neutral Xe atom interacting with a neutral La atom in vacuum, lowest electronic state found, positive if the La end is positive / scalar-relativistic r²SCAN / permanent dipole moment (PDM) at R = 3.75 Å: -1.32 D